Q: What does r²SCAN+rVV10 give for Nb1 Sc1 Si1 (space group P4/nmm, No. 129) (remark: doubtful: it includes the strain energy of another functional's geometry)?
A: The heat of formation is -0.69 eV per atom.

Task: estimate the PET-OMat-S (machine-learned potential) result for Mg3ZnLa4Sn4 (space group C2/m).
Answer: heat of formation -0.60 eV per atom

Task: estimate the LDA result for an ultrathin sheet of O1 Pb1 (space group P6$_{3}$mc, No. 186) (1 ML) (remark: doubtful: it includes the strain energy of another functional's geometry).
Answer: heat of formation -1.20 eV per atom

Task: estimate the r2SCAN result for Al2 S2 Te1 (space group I4$_{1}$md, No. 109).
Answer: heat of formation -1.04 eV per atom

Q: What does mBEEF give for Fe1 Hf4 Si1 (space group P4/mcc, No. 124) (remark: doubtful: it includes the strain energy of another functional's geometry)?
A: The heat of formation is -0.35 eV per atom.

Task: estimate the LDA result for Sn2SiGe3 (space group I-4m2) (remark: doubtful: it includes the strain energy of another functional's geometry).
Answer: heat of formation 0.06 eV per atom

Task: estimate the rVV10 result for an ultrathin sheet of ordered CrTeBr$_{0.5}$I$_{0.5}$ (space group Pmm2, No. 25) (1 ML).
Answer: heat of formation -0.39 eV per atom

Q: What does r2SCAN give for Ag1 Ni1 Pt4 Rh3 (space group Fmm2, No. 42)?
A: The heat of formation is 0.04 eV per atom.

Q: What does HSE06 give for Hf2 Mo1 Zn2 (space group Cmmm, No. 65) (remark: doubtful: it includes the strain energy of another functional's geometry)?
A: The heat of formation is -0.09 eV per atom.

Task: estimate the r2SCAN result for Cu6 Pd2 Sn3 (space group C2/m, No. 12).
Answer: heat of formation -0.08 eV per atom

Task: estimate the HSE06+D3(BJ) result for I3 La1 (space group Cmcm, No. 63) (remark: doubtful: it includes the strain energy of another functional's geometry).
Answer: heat of formation -2.12 eV per atom
When it is measured, the formation enthalpy is -657.3 kJ/mol (298 K).

Task: estimate the PET-OMat-S (machine-learned potential) result for Ge1 La3 S2 (space group P$\bar{3}$m1, No. 164).
Answer: heat of formation -1.72 eV per atom